First-principles data

[DFT-r2SCAN] cubic Au3Cu (Pm-3m, #221), relaxed using the r2SCAN functional: resistivity–mean free path product, constant-λ approximation = 10.2 ×10⁻¹⁶ Ω m²
[rev-vdW-DF2] CH3C(CH)OH* on Al-terminated RuAl(100) (remark: some starts fell apart, so it may be short-lived): shortest C–Al bond length between adsorbate and surface = 2.01 Å, shortest O–Al bond length between adsorbate and surface = 2.00 Å, max. C-H bond length (adsorbate) = 1.11 Å, longest carbon-carbon bond length in the adsorbate = 1.49 Å, d(C–O) in the adsorbate = 1.45 Å, d(O–H) in the adsorbate = 0.98 Å
[ωB97M-V//ωB97X-D3(BJ)] cleavage of the ZrO–O bond in gas-phase ZrO2 (remark: not checked against measurements; a ground state's spin is unsure; spin-contaminated): energy required to break the bond at T = 0 K = 6.39 eV
[dielectric-dependent r2SCAN hybrid on r2SCAN geometries] GaAs (F-43m), interstitial Ni at the As core of the 90° Shockley partial, Burgers vector 1/6⟨112⟩, line along ⟨110⟩, glide plane (111), core structure: glide set, with the double-period reconstruction, one defect per 16.0 Å of line (remark: the same calculation in r2SCAN missed its lab check in Si; includes the potential of a charged line, which depends on the cell): Eb to the dislocation (Eb > 0 attractive), EF at midgap, q_core = -1, q_bulk = 0 = 1.17 eV
[RPBE on r2SCAN geometries] rearranged form of amorphous SiO2 with F, one impact of a neutral 25 eV H atom, incident along the normal, aimed at a point 0.1 Å from the highest Si atom, on a line that passes 0.89 Å from F 0.8 Å above the top and 0.10 Å from Si 0.4 Å below the top, slab at 0 K, at the moment of the greatest force on the projectile (remark: not checked against measurements; one trajectory, not a mean; a learned potential made the glass): relative potential energy (reference: substrate at rest, projectile far from the surface) = 18.85 eV
[LC-ωPBE + transition-state theory with a kT/h prefactor] Ga dangling bond back-bonded to three N atoms near the interface of SiO2 on the polar faces of Al0.25Ga0.75N, 0.6 Å into the Al0.25Ga0.75N from interface 1, the metal face, (0001), of Al0.25Ga0.75N against SiO2, total charge 0, reaction: Ga• + H2O → Ga-OH + H (remark: one path at one site in one model; the released atom ends up bonded, not free; an end point may not be fully relaxed; may include a change elsewhere in the stack; more than one step, with one saddle converged; the reactants have a lower arrangement; no saddle lies above both ends; not checked against measurements): base-10 logarithm of the zero-point-corrected forward rate in s⁻¹ at 125 °C = -8.9, base-10 logarithm of the zero-point-corrected forward rate in s⁻¹ at 400 °C = 0.3
[r2SCAN+rVV10] AlN (wurtzite), Ca content 16.7% and Ti content 16.7% of cation sites, (0001) film, -1% epitaxial strain, one Al32Ca8Ti8N48 SQS supercell: mean Z*⊥(Al), perpendicular to c = 2.66 e, average Born effective charge of Al, ∥ c = 2.77 e, mean Z*⊥(Ca), perpendicular to c = 2.22 e, average Born effective charge of Ca, ∥ c = 2.28 e, mean Z*⊥(Ti), perpendicular to c = 3.39 e, average Born effective charge of Ti, ∥ c = 3.56 e
[DFT-r2SCAN] amorphous In-Ga oxide (In:Ga = 3:1), In atom (bonded to 5 O at 2.07 to 2.24 Å), defect-free, quenched sample 2 (remark: such values missed their lab check, which had only other elements; a learned potential made the glass): quadrupole coupling constant C_Q of ¹¹⁵In = 210 MHz, EFG asymmetry parameter η = 0.84
[r2SCAN+rVV10] wurtzite AlN with In on 8.33% of the cation sites, (0001) film at -1% biaxial strain, one quasi-random Al44In4N48 cell (remark: not checked against measurements): √(C33^D/ρ) = 10.52 km/s
[optB88-vdW//rev-vdW-DF2] tetragonal NbO2 (I41/a, #88) (remark: not checked against measurements): harmonic formation free energy at 200 °C relative to solid Nb and gaseous O2 at 1 bar = -2.496 eV atom⁻¹, harmonic formation free energy at 300 °C relative to solid Nb and gaseous O2 at 1 bar = -2.434 eV atom⁻¹, harmonic formation free energy at 400 °C relative to solid Nb and gaseous O2 at 1 bar = -2.371 eV atom⁻¹
[RPBE//r2SCAN+rVV10] otherwise Br-terminated Si(001)-(2×1), reaction SiH4(g) → SiH3* + H* (dissociative adsorption) at the two atoms of one dimer (bare Si and bare Si), 2.36 nm² surface cell (remark: not checked against measurements): precursor-state adsorption energy before reaction (negative = bound) = 0.06 eV, ΔE_rxn from the separated reactants to the product = -1.60 eV
[DFT-r2SCAN] niobium at the Σ17 (530)[001] symmetric tilt boundary of bcc Mo, Mo-site substitution at the loosest site, GB area per solute 0.87 nm² (remark: this method missed its lab check): solute segregation energy, referenced to a substitutional site in bulk Mo (negative values favour segregation) = -0.21 eV
[detailed balance with unit sticking on rev-vdW-DF2] HMe-amd adsorbed on Cu(111), HMe-amd: N,N'-dimethylacetamidine (remark: this method missed its lab check on binding energies): desorption rate constant at 200 °C, log10(k/s⁻¹) = 7.5, desorption rate constant at 300 °C, log10(k/s⁻¹) = 9.1, desorption rate constant at 400 °C, log10(k/s⁻¹) = 10.3
[r2SCAN+rVV10] slab model of the monoclinic Hf0.5Zr0.5O2 (110) surface (P21/c, free-standing, 8 cation layers), Hf and Zr on alternate atomic planes, top and bottom surfaces each with 1 × (2 F in place of one O) per 38 Å² cell (remark: not checked against measurements): average bond length in cation layer 7 from the surface with the higher vacuum level = 2.134 Å, average bond length in cation layer 8 from the surface with the higher vacuum level = 2.078 Å
[ωB97M-V without VV10//ωB97X-D3(BJ)] gaseous BHMeCl, name: chloro(methyl)borane: dipole moment = 1.34 D
[DFT-HSE06] interstitial oxygen near the interface between amorphous SiO2 and the underlying amorphous InGaZnO4, depth of 1.1 Å in amorphous InGaZnO4 from interface 2, 3 In neighbor(s) in charge state +2, 1 Ga and 2 Zn neighbor(s) in charge state -2 (remark: one site in one model; the defect moves or rebonds away from this site; this method missed its lab check): spacing of the (q/q−1) and (q+1/q) charge transition levels, U_eff = ε(q/q−1) − ε(q+1/q), at q = 0 = 0.87 eV
[DFT-r2SCAN] Ga/F co-substituted tetragonal ZrO2 of space group P42/nmc, with Ga on 12.5% of cation sites and F on 6.25% of anion sites, zero pressure, one Zr28Ga4O60F4 SQS (remark: not checked against measurements; the tetragonal cell is distorted, and is tetragonal only on average): average high-frequency dielectric constant ε∞ = 4.78
[PBE0-D3(BJ)] gaseous BCl(NH2)2: dipole moment = 2.80 D, HOMO level = -7.41 eV, theoretical HOMO–LUMO gap = 7.02 eV, ZPE = 155.7 kJ mol⁻¹, absolute entropy at 298 K (standard state) = 296 J/(mol K), harmonic frequency of the strongest IR band = 1629 cm-1
[ωB97M-V//ωB97X-D3(BJ)] gas-phase dissociative electron attachment e⁻ + Rh(CO)(PMe3) → Rh(CO)⁻ + PMe3 (remark: not checked against measurements): 0 K thermochemical threshold energy = 0.85 eV
[scalar-relativistic CCSD(T)] isolated neutral Sr–Lu atom pair, lowest-energy electronic solution found, vs. two non-interacting atoms (remark: not checked against measurements): interaction energy at a separation of 1.1 Å = 144.7 eV, interaction energy at a separation of 1.2 Å = 96.15 eV, interaction energy at a separation of 1.3 Å = 65.38 eV, interaction energy at a separation of 1.4 Å = 45.21 eV, interaction energy at a separation of 1.5 Å = 31.69 eV, interaction energy at a separation of 1.6 Å = 22.38 eV
[PBEsol ΔSCF on HSE06 geometries] model 2 of the SiO2/Si(110) interface, Si atom (bonded to 3 O at 1.61 to 1.62 Å and 1 Si at 2.29 Å; 0.5 Å into the Si from the interface) in a stack (remark: atoms' shifts narrowly missed their lab check; one small model of the interface; the frozen core made Si's shifts 12% too large in test molecules): Si 2p CLS vs. mean BE inside the Si = 1.90 eV, initial-state contribution to the Si 2p core-level shift relative to the mean line inside the Si = 0.74 eV, final-state (relaxation) component of the Si 2p chemical shift referenced to the mean peak position inside the silicon = 1.16 eV
[rev-vdW-DF2] Ta((CH3)3CN)(HN(CH3)2)(N(CH3)2)N adsorbed on N-terminated ε-TaN(10-11): q_Bader(ads) = -0.59 e, change in work function due to adsorption of one adsorbate per 1.96 nm² = -1.00 eV, highest adsorbate normal-mode frequency (harmonic approximation) = 3347 cm-1
[DFT (LDA)] rock salt-type AlN:Mg,Mo (25% Mg, 8.33% Mo, relative to all cations), zero pressure, one Al32Mg12Mo4N48 SQS (remark: not checked against measurements): a-axis lattice constant = 4.108 Å
[r2SCAN+rVV10//rev-vdW-DF2] reaction AlH(N(CH3)2)2* → Al(N(CH3)2)2* + H* on Al-terminated Al3Ti(110) (remark: the same calculation in rev-vdW-DF2 missed its lab check): energy barrier for the surface reaction from the adsorbed initial state = 0.51 eV, saddle-point energy with respect to the gaseous reactant = -2.56 eV
[PBE0-D3(BJ)//ωB97X-D3(BJ)] the gas-phase dissociative electron attachment e⁻ + Si(NH2)4 → Si(NH2)3 + NH2⁻ (remark: not checked against measurements): 0 K thermochemical threshold energy = 4.10 eV
[r2SCAN+rVV10//rev-vdW-DF2] reaction Co(iPr-dad)2* → Co(iPr-dad)* + iPr-dad* on Si-terminated CoSi2(111) precovered with 4.0 I per nm², 1.49 nm² cell, iPr-dad: 1,4-diisopropyl-1,4-diazabutadiene (remark: the same calculation in rev-vdW-DF2 missed its lab check on clean surfaces' barriers; the path may rise further; only an estimate, as no saddle converged): energy barrier for the surface reaction from the adsorbed initial state = 1.31 eV, saddle-point energy with respect to the gaseous reactant = 0.38 eV
[RPBE//r2SCAN+rVV10] HCl-adsorbed a-InGaZnO4 (7.7 HCl/nm², initially bare surface), reaction HCl(g) → HCl(surface, split or whole), 1.16 nm² surface cell (remark: not checked against measurements; a rebuilt layer, which a real surface needn't reach; one patch of a glass that a learned potential made): mean reaction energy between zero coverage and this coverage = -1.13 eV, mean reaction energy between 6.0 nm⁻² and this coverage = -0.82 eV
[DFT (LDA)] O-site co-substituted CaTiO3 perovskite (1 N + 1 F, 8-f.u. cell), stress-free P1 cell, most stable ordering found, pseudocubic frame with a ≤ b ≤ c, single-domain state at 0 K, strain held fixed (remark: the same calculation in r2SCAN+rVV10 missed its lab check; functionals disagree on how polar it is; r2SCAN+rVV10 overestimates undoped CaTiO3's permittivity): static relative permittivity εr (lowest principal value) = 92.7, middle eigenvalue of the static dielectric tensor = 114, largest principal static dielectric constant = 398
[DFT-r2SCAN] nitrogen-on-oxygen substitutional defect in amorphous indium-gallium-zinc oxide (In:Ga:Zn molar ratio of 4:1:1), charge +1, as N bonded to an O, with O bonded to Zn at 1.96 Å, In at 2.13 Å, and N bonded to Zn at 1.97 Å, In at 2.14 Å, In at 2.23 Å (remark: a learned potential made the glass): O–N bond length = 1.520 Å, highest harmonic wavenumber of the defect with the host atoms frozen = 778 cm-1, Bader charge on that O atom = -0.89 e, Bader charge on that N atom = -0.87 e
[optB88-vdW//r2SCAN+rVV10] pristine Ru(0001), reaction Hf(NMe2)4 → Hf(NMe2)3* + NMe2* (Hf(NMe2)4 = tetrakis(dimethylamido)hafnium) at a full inhibitor layer of trimethoxy(propyl)silane (bound by Si(nPr)(OMe)3 → SiC6H15O3* + ½ H2; 1.9 per nm²), 1.57 nm² supercell (remark: not checked against measurements; from a constrained structure, not a true saddle): saddle-point energy relative to the isolated reactants = 1.84 eV, energy barrier with respect to the adsorbed state = 2.80 eV, transition-state energy difference between the inhibited and uninhibited surfaces (inhibited − uninhibited, each at its best site) = 4.40 eV
[DFT-HSE06] Hf0.5Zr0.5O2:Cd (Pca2₁, 6.25% cation-site substitution, 3.12% of O sites vacant for charge balance), zero pressure, one Hf15Zr15Cd2O62 SQS (remark: not checked against measurements): average high-frequency dielectric constant ε∞ = 4.49
[PBE0-D3(BJ)//ωB97X-D3(BJ)] electron-induced loss of a singly charged chlorine cation from gas-phase CCl2I2 leaving neutral CClI2 and 2 free electrons: 0 K thermochemical threshold energy = 15.70 eV